Compound & System & Method & Remark & Result \\
\hline
a free-standing (110) film of 8 cation layers cut from polar orthorhombic (Pca21) HfO2 & polar axis c, 2×1 cell, bare & r²SCAN+rVV10 & not checked against measurements & CN_eff (cation layer 1 from the surface, two-face average) 5.3; CN_eff (cation layer 2 from the surface, two-face average) 6.7; CN_eff (cation layer 3 from the surface, two-face average) 6.9; CN_eff (cation layer 4 from the surface, two-face average) 6.8 \\
t-ZrO$_{2}$ (101) slab in vacuum (P42/nmc, 5 cation layers) & both surfaces with 1 × (2 Cl in place of one O) per 45 Å² cell each, indexed to a 3.6 Å × 3.6 Å × 5.2 Å cell & r²SCAN+rVV10 & not checked against measurements & CN_eff (cation layer 1 from the surface, two-face average) 5.9; CN_eff (cation layer 2 from the surface, two-face average) 6.7; CN_eff (cation layer 3 from the surface, two-face average) 6.7 \\
a free-standing (101) film of 6 cation layers cut from rutile (P42/mnm) GeO2 & 2×1 cell, with 2 H2O taken up on each face per 46 Å² cell & r²SCAN+rVV10 & not checked against measurements & CN_eff (cation layer 1 from the surface, two-face average) 5.3; CN_eff (cation layer 2 from the surface, two-face average) 6.0; CN_eff (cation layer 3 from the surface, two-face average) 6.0 \\
free-standing slab model of the anatase (I41/amd) TiO$_{2}$ (001) surface containing 6 cation layers & uncapped, biaxial strain: -2% & r²SCAN+rVV10 & not checked against measurements & CN_eff (cation layer 1 from the surface, two-face average) 4.4; CN_eff (cation layer 2 from the surface, two-face average) 5.9; CN_eff (cation layer 3 from the surface, two-face average) 5.9 \\
a free-standing (001) film of 6 cation layers cut from monoclinic (P21/c) Hf0.5Zr0.5O2 & Hf and Zr in alternate planes, with 4 H2O taken up on each face per 27 Å² cell & r²SCAN+rVV10 & not checked against measurements; some molecules are loosely bound and turn easily; sensitive to the arrangement of H & layer-resolved ECoN, cation layer 1 from the higher-E$_{vac}$ surface 6.6; layer-resolved ECoN, cation layer 2 from the higher-E$_{vac}$ surface 6.7; layer-resolved ECoN, cation layer 3 from the higher-E$_{vac}$ surface 6.8; layer-resolved ECoN, cation layer 4 from the higher-E$_{vac}$ surface 6.8; layer-resolved ECoN, cation layer 5 from the higher-E$_{vac}$ surface 6.7; layer-resolved ECoN, cation layer 6 from the higher-E$_{vac}$ surface 7.1 \\
a free-standing (10-10) film of 6 cation layers cut from wurtzite (P63mc) ZnO & 2×1 cell, with 1 × (O added as a peroxide) on each face per 34 Å² cell & r²SCAN+rVV10 & not checked against measurements & CN_eff (cation layer 1 from the surface, two-face average) 3.5; CN_eff (cation layer 2 from the surface, two-face average) 4.0; CN_eff (cation layer 3 from the surface, two-face average) 4.0 \\
unsupported w-GaN(0001) film (P6_3mc, 2 cation layers) & 2×2 lateral cell of 35 Å², positive face decorated with OH⁻ and negative face with H⁺, 3 per face per cell & r²SCAN+rVV10 & not checked against measurements & effective coordination number CN_eff for cation plane 1, starting from the surface with positive polarization charge 3.9; effective coordination number CN_eff for cation plane 2, starting from the surface with positive polarization charge 3.9 \\
free-standing (100)-cut membrane of rutile-structured SnO$_{2}$ (P42/mnm) comprising 6 cationic layers & cell: 2×1, cell area: 30 Å², HF uptake: 2 per face per cell & r²SCAN+rVV10 & not checked against measurements & CN_eff (cation layer 1 from the surface, two-face average) 5.9; CN_eff (cation layer 2 from the surface, two-face average) 6.0; CN_eff (cation layer 3 from the surface, two-face average) 6.0 \\